Computed values

gaseous IrCl4 by ωB97M-V//PBE0-D3(BJ) (remark: a ground state's spin is unsure) => ground-state multiplicity 4
gaseous SbBr by ωB97M-V//PBE0-D3(BJ) => ground-state multiplicity 3
gaseous Mo(CO)2(PF3)⁻, anion of: dicarbonyl(trifluorophosphine)molybdenum by ωB97M-V//ωB97X-D3(BJ) => ground-state spin multiplicity (2S + 1) 2
gaseous AsO(OH), name: hydroxooxoarsenic by ωB97M-V//ωB97X-D3(BJ) => ground-state spin multiplicity (2S + 1) 1
gaseous NiH2, name: nickel dihydride by ωB97M-V//ωB97X-D3(BJ) (remark: a ground state's spin is unsure) => ground-state spin multiplicity (2S + 1) 3
gaseous Cr(acac)2⁻, anion of: bis(acetylacetonato)chromium by ωB97M-V//ωB97X-D3(BJ) (remark: spin-contaminated) => ground-state spin multiplicity (2S + 1) 4
gaseous WMe3, name: trimethyltungsten by ωB97M-V//ωB97X-D3(BJ) => ground-state spin multiplicity (2S + 1) 4
gaseous Fe(C6H6)⁺, cation of: (benzene)iron by ωB97M-V//ωB97X-D3(BJ) (remark: a structure keeps a stray imaginary mode) => ground-state spin multiplicity (2S + 1) 4
gaseous RuCpMe(CO)⁺, cation of: carbonyl(cyclopentadienyl)(methyl)ruthenium by ωB97M-V//ωB97X-D3(BJ) => ground-state spin multiplicity (2S + 1) 2
gaseous Zr(SH)3⁻, rearranged, anion of: tris(sulfanyl)zirconium by ωB97M-V//ωB97X-D3(BJ) => ground-state spin multiplicity (2S + 1) 1
gaseous Fe(iPr-amd)⁺, cation of: (N,N'-diisopropylacetamidinato)iron by ωB97M-V//ωB97X-D3(BJ) => ground-state spin multiplicity (2S + 1) 5
gaseous SiMeCl, name: chloro(methyl)silicon by ωB97M-V//ωB97X-D3(BJ) => ground-state spin multiplicity (2S + 1) 1
gaseous OsMe⁻, anion of: methylosmium by ωB97M-V//ωB97X-D3(BJ) (remark: a ground state's spin is unsure) => ground-state spin multiplicity (2S + 1) 3
gaseous ReF5, name: rhenium pentafluoride by ωB97M-V//ωB97X-D3(BJ) => ground-state spin multiplicity (2S + 1) 3
gaseous Mo(Me-amd)2⁻, rearranged, anion of: bis(N,N'-dimethylacetamidinato)molybdenum by ωB97M-V//ωB97X-D3(BJ) (remark: the ion is at best metastable) => ground-state spin multiplicity (2S + 1) 2
gaseous Rh(allyl)(C2H4)2 by ωB97M-V//PBE0-D3(BJ) => ground-state multiplicity 1